Crystal & Space group & Case & Functional & Result \\
\hline
4H-SiC & P63mc, No. 186 & +0.75% (0001) biaxial strain & vdW-DF-C09 & strain energy Es 2.190 meV per atom; average in-plane stress (tensile positive) 4.326 GPa \\
alpha-LiGaO2 & R-3m, No. 166 & uniaxial strain ε = -1.5% along [0001] & PET-OMat-S (machine-learned potential) & strain energy Es 1.410 meV per atom; σ_uniaxial (tensile > 0) -3.232 GPa \\